We ran r2SCAN meta-GGA on NiTi3S6 (space group P-31c) and found that its Ni phonon band center is 133 cm-1, its Ti phonon band center is 199 cm-1 and its S phonon band center is 269 cm-1.